Calculated properties

Formula & Space group & System & Theory & Remark & Surface energy per unit area [J/m²] \\
\hline
tetragonal Ti2Ru4SnSi & P4/mmm & (211) slab & r2SCAN meta-GGA & may be polar & 2.67 \\
tetragonal NbO2Br & P4/n & (210) slab & r2SCAN meta-GGA & - & 0.27 \\
rhombohedral CaBiCoSc2I4 & R3m & (11-20) slab, nonmagnetic calculation & r2SCAN+rVV10 & - & 0.63 \\
orthorhombic Hf3TaO6 & Cmm2 & (021) slab & r2SCAN meta-GGA & - & 1.41 \\
cubic BaIr4Sb12 & Im-3 & (110) slab & r2SCAN meta-GGA & - & 0.71 \\
rhombohedral Zn3BeTe4 & R3m & (11-23) slab & r2SCAN+rVV10 & - & 0.56 \\
monoclinic Na2HfO3 & C2/m & (10-1) slab & r2SCAN+rVV10 & - & 1.01 \\
Y2PdSn6 & Cmmm & (130) surface & r2SCAN meta-GGA & - & 0.81 \\
hexagonal Cu2SiO3 & P6/mmm & (31-40) slab & r2SCAN meta-GGA & may be polar & 0.44 \\
orthorhombic SbC2N2F5 & Cmcm & (131) slab & r2SCAN+rVV10 & - & 0.14 \\
orthorhombic MgSb2S4 & Pnma & (103) slab & r2SCAN meta-GGA & - & 0.27 \\
rhombohedral BaAc2O4 & R-3m & (01-18) slab & r2SCAN+rVV10 & - & 0.89 \\